Q: What does PBE give for the (112̄0) facet of wurtzite boron nitride (slab thickness = 12.7 Å)?
A: The CBM depth below vacuum is 2.7 eV.
As measured, BN (cubic, F-43m) has an electron affinity of -0.3 eV.

Q: What does PBEsol give for the (110) facet of gray tin (elemental tin) (H-capped slab of thickness 6.9 Å)?
A: The CBM depth below vacuum is 3.8 eV.

Q: What does LAK give for the (110) surface of chalcopyrite AgInSe2 (space group I-42d) (10.9 Å film)?
A: The CBM depth below vacuum is 4.5 eV.

Task: estimate the PBEsol result for the (112̄0) facet of rhombohedral ordered Ga₀.₅Al₀.₅P (space group R3m, rhombohedral) (slab thickness = 7.8 Å).
Answer: CBM depth below vacuum 4.3 eV

Q: What does PBEsol give for the (11-20) surface of wurtzite SiGe (space group P63mc) (11.9 Å film, hydrogen-capped)?
A: The CBM depth below vacuum is 3.4 eV.

Q: What does PBE give for the (0001) facet of 4H-germanium (H-capped slab of thickness 13.3 Å)?
A: The CBM depth below vacuum is 4.3 eV.

Task: estimate the PBE result for the (110) facet of tetragonal BeO₂Zn (space group I4̄2d, tetragonal) (slab thickness = 4.6 Å).
Answer: CBM depth below vacuum 3.5 eV

Task: estimate the HSEsol result for a sheet of SnSb2Te4 (space group R-3m) (2 layers).
Answer: CBM depth below vacuum 4.4 eV

Q: What does HSE06 give for a two-dimensional (2D) nanosheet of rhombohedral Bi₂SSe₂ (space group R3̄m, rhombohedral) (thickness 1 layer)?
A: The CBM depth below vacuum is 4.9 eV.

Task: estimate the LAK result for a (110) slab of disilicon dinitride oxide (film thickness ~9 Å).
Answer: CBM depth below vacuum 2.7 eV

Task: estimate the LDA result for a sheet of ScSbSeTe2 (space group R3m) (1 layer) (remark: doubtful).
Answer: CBM depth below vacuum 5.1 eV

Task: estimate the PW91 result for a (101̄0) slab of zinc monosulfide (ca. 10 Å thick, outermost sulfur exchanged for tellurium).
Answer: CBM depth below vacuum 3.3 eV

Q: What does PBE+D3(BJ) give for the (112̄0) facet of trigonal ordered Cd₀.₂₅Zn₀.₇₅S (space group P3m1, trigonal) (slab thickness = 9.8 Å)?
A: The CBM depth below vacuum is 3.6 eV.

Task: estimate the PBEsol result for the (112̄0) facet of trigonal ordered Ga₀.₅Al₀.₅N (space group P3m1, trigonal) (slab thickness = 6.3 Å).
Answer: CBM depth below vacuum 3.6 eV

Q: What does r²SCAN give for the Sb_P defect in a sheet of elemental phosphorus (with 5.56% antimony) (remark: doubtful)?
A: The CBM depth below vacuum is 4.4 eV.

Q: What does LAK give for a sheet of Ge2SSe (space group P21/m) (2 layers)?
A: The CBM depth below vacuum is 3.3 eV.

Task: estimate the PBE result for the (110) surface of Mg2CdZnO4 (space group P4mm) (11.1 Å film).
Answer: CBM depth below vacuum 3.8 eV

Q: What does PBE+D3(BJ) give for the (110) surface of LiAgTe (space group F-43m) (4.6 Å film)?
A: The CBM depth below vacuum is 2.9 eV.

Task: estimate the rVV10 result for a two-dimensional (2D) nanosheet of orthorhombic ordered W₀.₅Mo₀.₅S₂ (space group Pmma, orthorhombic) (thickness 1 layer).
Answer: CBM depth below vacuum 4.1 eV

Q: What does PBE give for the (110) facet of β-mercury(II) sulfide (space group F4̄3m, cubic) (slab thickness = 8.3 Å)?
A: The CBM depth below vacuum is 4.8 eV.

Q: What does PBE0@PBE give for the (100) facet of tetragonal hafnium(IV) oxide (space group P4₂/nmc, tetragonal) (slab thickness = 3.6 Å)?
A: The CBM depth below vacuum is 1.3 eV.
Experiment gives HfO2 (phase not stated) an electron affinity of 2.7 eV.

Q: What does r²SCAN give for the (110) facet of zinc blende boron monoarsenide (slab thickness = 10.2 Å)?
A: The CBM depth below vacuum is 4.7 eV.

Task: estimate the PBE result for the (100) facet of orthorhombic ordered Mg₀.₅Zn₀.₅O (space group Pmn2₁, orthorhombic) (slab thickness = 8.3 Å).
Answer: CBM depth below vacuum 3.6 eV

Q: What does HSE06@PBE give for the (112̄0) facet of rhombohedral ordered Cs₀.₅Rb₀.₅H (space group R3̄m, rhombohedral) (slab thickness = 4.4 Å)?
A: The CBM depth below vacuum is 0.7 eV.